According to DFT (PBEsol), Sc3SeS2 (No. 71) has a formation enthalpy of -1.90 eV/atom.
According to PET-OMAD-S (machine-learned potential), Rh3Ti2Y (No. 123) has a mean atomic volume of 16.0 A^3/atom.
At the r2SCAN meta-GGA level, Sc4O2SbTe (P-6m2) shows a room-temperature resistivity of 72.2 μΩ·cm.
At the HSE06 hybrid DFT level, RuSbTe (No. 14) (on the lattice of RuAsTe) shows a calculated minimum direct band gap of 1.693 eV. Experimentally, unstrained RuSbTe (P21/c) has a band gap of 0.5 eV (thermal gap, from data above 500 K, resistivity vs temperature).
According to HSE06 hybrid DFT, Au2Ca3SrSb2 (No. 115) has a volumetric mass density of 6.348 g/cm^3, a mean nearest-neighbour distance of 3.276 Å, a lattice constant a of 5.397 Å, a length of lattice vector c of 7.591 Å, an average distance between Sr and its 8 nearest neighbours of 3.341 Å and an average distance between Ca and its 8 nearest neighbours of 3.286 Å.
At the HSE06 hybrid DFT level, Nb2SrO6 (No. 55) shows a volumetric mass density of 5.116 g/cm^3, a mean nearest-neighbour distance of 1.959 Å, a lattice constant a of 5.825 Å, a unit-cell edge length b of 10.74 Å, a length of lattice vector c of 3.834 Å and an average distance between Sr and its 10 nearest neighbours of 2.771 Å. Experiment gives Nb2SrO6 (monoclinic, P21/c) a density of 5.11 g/cm³ (298 K).
According to HSEsol, CaNb2O6 (C2/m) has a bulk modulus B0 of 108 GPa.
At the r2SCAN+rVV10+SOC level, ZrTiSe2Te2 (P3m1) shows a density of states N(E) averaged over approximately EF ± 0.2 eV of 0.301 states/eV per atom.